Simulation summary

formula; symmetry; case; theory; result
CaAc₂PtO₆; P2₁/c, No. 14; -; DFT-r2SCAN; energy of formation -2.8 eV per atom
Mg₅InBi₄; C2/m, No. 12; -; r2SCAN+rVV10; "interband ε2 (0.5 eV) 3.6; interband ε2 (0.75 eV) 5.1; interband ε2 (1 eV) 8.5; interband ε2 (1.25 eV) 9.1; interband ε2 (1.5 eV) 12; interband ε2 (2 eV) 26"
Na₂CeScCl₈; P2/m, No. 10; -; r2SCAN+U; site moments (Ce) 0.99 μB
NiPd₃As₈; R3̄, No. 148; -; DFT-r2SCAN; "permittivity at 633 nm (ε1) 12; permittivity at 633 nm (ε2) 32"
AgIn12Sn6; R-3; -; DFT-r2SCAN; "electrons per atom (filled shells, Ag 4d) 9.8; band centre from the Fermi level (filled shells, Ag 4d) -4.96 eV; electrons per atom (filled shells, In 5s) 1.4; band centre from the Fermi level (filled shells, In 5s) -4.52 eV; electrons per atom (filled shells, In 5p) 1.7; band centre from the Fermi level (filled shells, In 5p) -3.80 eV"
CoRh₂Te₄; C2/m, No. 12; -; DFT-r2SCAN; "shear modulus 39.6 GPa; Young's modulus 99.8 GPa; Poisson ratio 0.26; density 8.35 g/cm³; hydrostatic bulk modulus 67.5 GPa; universal anisotropy index 0.59"
LaFeCoGe₂; I4̄m2, No. 119; -; DFT-r2SCAN; "quadrupole coupling size (Ge) 48.8 MHz; highest NQR line (Ge) 8.07 MHz"
RaEuHfZrO₆; F4̄3m, No. 216; -; DFT-r2SCAN; site moments (Eu) 6.89 μB
CuAuSn₂Se₄; Fmm2, No. 42; -; r2SCAN+rVV10; "reflectance (450 nm) 35 %; reflectance (550 nm) 39 %; reflectance (633 nm) 37 %; reflectance (650 nm) 39 %"
Ni₇ZnSb₂As₂; I4/mmm, No. 139; Mössbauer signal from 121Sb nuclei; DFT-r2SCAN; "isomer shift against InSb (Sb) -0.55 mm/s; quadrupole coupling (Sb) -1.75 mm/s; field gradient Vzz (Sb) 3.99 ×10²¹ V/m²; field gradient's asymmetry (Sb) 0.00"
Sc₄GaTe₂Se; P2/m, No. 10; -; DFT-r2SCAN; volume 23 Å³ per atom
Sr₂AgPtO₆; P2₁/c, No. 14; -; DFT-r2SCAN; "magnetisation 0.26 T; spin polarisation at Fermi level -100 %"
SmMnTeO₆; Cc, No. 9; -; r2SCAN+U; "hole mass (along b) 3.6 m_e; hole mass (at 25° from [10−1]) 3.9 m_e; hole mass (at 11° from [101]) 15 m_e"
CuPH₂Se₄; P1, No. 1; -; DFT-r2SCAN; volume 21 Å³ per atom
Pb5As3O9Cl; P63/m; -; DFT-r2SCAN; "electron density of states mass 1.3 m_e; effective density of conduction states at 300 K 3.6e+19 per cm³; distance to the next conduction band 0.20 eV; hole mass 4.4 m_e; hole density of states mass 9.9 m_e; effective density of valence states at 300 K 7.8e+20 per cm³"
C₁₀H₁₂Br₆N₄O; Fdd2, No. 43; -; r2SCAN+rVV10; "field gradient Vzz (O) -12.1 ×10²¹ V/m²; field gradient's asymmetry (O) 0.82; quadrupole coupling size (O) 7.48 MHz; highest NQR line (O) 2.04 MHz"
Ca₂Au₄Al₃Ge; P4̄m2, No. 115; -; DFT-r2SCAN; "electrons per atom (filled shells, Ge 4p) 3.2; band centre from the Fermi level (filled shells, Ge 4p) -3.59 eV"
SmSnF7; P21/c; -; DFT-r2SCAN; hydrostatic bulk modulus 47.4 GPa
La₂Au₆Zn; P3̄m1, No. 164; -; DFT-r2SCAN; "electrons per atom (filled shells, Zn 3d) 10; band centre from the Fermi level (filled shells, Zn 3d) -7.48 eV"
Sr₃NbO₆; P2₁/c, No. 14; -; DFT-r2SCAN; "mean Bader basin volume (Sr) 16.8 Å³; mean Bader basin volume (Nb) 8.9 Å³; mean Bader basin volume (O) 15.5 Å³"
YMgGa₆; P4/mmm, No. 123; -; DFT-r2SCAN; "mean Bader basin volume (Y) 15.3 Å³; mean Bader basin volume (Mg) 6.0 Å³; mean Bader basin volume (Ga) 21.0 Å³"
Ba₂Pt₃CuSb₄; P4̄m2, No. 115; -; DFT-r2SCAN; "interband ε2 (3 eV) 9.8; interband ε2 (5 eV) 7.7"
La₆Ga₁₁TaO₂₈; C2, No. 5; -; DFT-HSE06; calculated band gap 5.3 eV
Sr3Ca2Pt2; C2/m; -; DFT-r2SCAN; "electrons per atom (filled shells, Pt 5d) 9.6; band centre from the Fermi level (filled shells, Pt 5d) -2.95 eV"